With G0W0 with spin-orbit coupling, we obtain for CaO12Sr3Ti4 [No. 5] a calculated E_gap of 3.90 eV.